At the HSE06 level, Pb2Sn8SeSTe8 (Cmmm) (remark: doubtful: it includes the strain energy of another functional's geometry) shows a mixing enthalpy with respect to I4/mmm PbSn4SeTe4 and I4/mmm PbSn4STe4 of -0.067 meV/atom.